Computed values

Q: What does PBE give for the (001) γ-lithium aluminium oxide surface (7.8 Å thick)?
A: The electron affinity χ is 2.47 eV.

Task: estimate the PBEsol result for In₃NPAs (Imm2).
Answer: lattice constant a 4.010 angstrom, unit-cell edge length b 4.014 angstrom, length of lattice vector c 16.74 angstrom, mass density 5.724 g/cm3, average distance from each atom to its closest neighbor 2.398 angstrom and closest atom–atom distance 2.260 angstrom

Task: estimate the r²SCAN+D3(BJ) result for Vac_Zr[0] in ZrTi₂N₃ (I4/mmm) (30 atoms per supercell).
Answer: near-Fermi-level density of states (DOS, window half-width ≈ 0.4 eV) 0.326 states/eV per atom

Task: estimate the PBE+D3(BJ) result for a nanosheet of Hf₂ZrSe₆ (P-31m) (2 layers thick).
Answer: valence band maximum below the vacuum level 5.45 eV

Task: estimate the PBE result for the (100) surface of Mg2CaSn2S5 (I4/mmm) (6.0 Å film).
Answer: electron work function 3.98 eV

Q: What does MS2 give for Na6ZnSn2 (C2/m)?
A: The near-Fermi-level density of states (DOS, window half-width ≈ 0.4 eV) is 0.145 states/eV per atom.

Task: estimate the PBEsol result for the (110) barium zinc fluoride surface (Cmc2₁) (4.0 Å thick).
Answer: specific surface energy 0.45 J m⁻²

Q: What does PBEsol give for Cd₃SeTe₂ (Imm2)?
A: The theoretical band-gap energy is 0.49 eV.

Task: estimate the PET-OMAD-S (machine-learned potential) result for the (010) CaMgC₄ surface (Cm) (7.4 Å thick).
Answer: specific surface energy 0.46 J m⁻²

Task: estimate the PBEsol+D3 result for a nanosheet of SnSTe (P3m1) (5 layers thick) (remark: doubtful).
Answer: electron work function 5.66 eV

Q: What does PET-OMat-S (machine-learned potential) give for Y3TlZnAsP3 (R3m)?
A: The heat of formation is -0.81 eV atom⁻¹.

Task: estimate the WC result for In₆AlGaP₂Sb₆ (Imm2).
Answer: theoretical band-gap energy 0.00 eV

Task: estimate the PBEsol result for LiAgIn₂S₄ (C2).
Answer: V/N 23.1 Å^3/atom

Task: estimate the PBE0@PBE result for Zr₂GeSiO₈ (I-4).
Answer: theoretical widest DOS gap near the Fermi level E_F 6.801 eV and theoretical HOMO-LUMO gap 6.801 eV

Q: What does PBEsol give for the (11-20) surface of Co3Ge2 (P-6m2) (3.9 Å film)?
A: The near-Fermi-level density of states (DOS, window half-width ≈ 0.2 eV) is 1.233 states/eV per atom, the spin polarization near the Fermi level is -45.34 % and the highest spin moment of any atom is 1.019 Bohr magnetons.

Task: estimate the r²SCAN result for a (110) slab of vacancy-ordered double perovskite cesium hexabromoplatinate(IV) (Fm-3m) (15.6 Å thick).
Answer: average distance from each atom to its closest neighbor 2.771 angstrom, geometric slab thickness excluding atomic radii 14.87 angstrom and closest atom–atom distance 2.480 angstrom